Formula, Method, Shortest Cu-Cu distance [Å]
Σ89 (850)[001] symmetric tilt grain boundary in fcc Cu, r²SCAN, 2.26